Computed values

Compound & Symmetry & System & Method & Remark & Result \\
\hline
CuAl$_2$ & I4/mcm & interstitial P atom (P$_{\mathrm{i}}$), alternative low-energy site, P coordinated by 5 Al and 2 Cu, 1.54 Å from the nearest ideal Al position, with host Al displaced off-lattice & RPBE on rescaled r2SCAN geometries & not checked against measurements & energy relative to the most stable r2SCAN site (P with 4 Al neighbors) excluding zero-point energy 0.06 eV \\
ZrSi$_2$ & Cmcm & interstitial H atom (H$_{\mathrm{i}}$), another low-energy site, H with 1 Si and 2 Zr neighbors, 1.47 Å from the nearest ideal Si lattice position & r²SCAN & not checked against measurements & ZPE-uncorrected site energy measured from the r2SCAN-preferred hydrogen site (coordination of 2 Si and 2 Zr) 0.02 eV \\
Ir & Fm-3m & interstitial H atom (H$_{\mathrm{i}}$), competing low-energy geometry, H–Ir coordination number 4, d(H–nearest ideal Ir site) = 1.67 Å & r2SCAN+rVV10 on rescaled r2SCAN geometries & not checked against measurements & energy relative to the most stable r2SCAN site (H with 6 Ir neighbors) excluding zero-point energy 0.20 eV \\
Ti$_2$AlN & P6$_3$/mmc & interstitial H atom (H$_{\mathrm{i}}$), another low-energy site, H with 3 Al and 2 Ti neighbors, 1.72 Å from the nearest ideal Al lattice position & r2SCAN+rVV10 on rescaled r2SCAN geometries & not checked against measurements & ZPE-uncorrected site energy measured from the r2SCAN-preferred hydrogen site (coordination of 1 Al and 3 Ti) 0.14 eV \\